{"compound": "BaCaZr2O6", "space_group": "Fm-3m", "method": "PBEsol", "remark": "without LO-TO splitting", "maximum zone-center phonon frequency (no LO-TO splitting) [cm^-1]": 835}
{"compound": "rock-salt BrNa", "expt.": "a = 5.962 Å, density 3.2 g/cm³ (NaCl structure)", "method": "PBE", "unit cell dimension a [Å]": 6.022, "ρ [g cm⁻³]": 3.129, "average distance from each atom to its closest neighbor [Å]": 3.011, "smallest first-neighbour distance of sodium [Å]": 3.011, "first-shell Na bond distance (max.) [Å]": 3.011}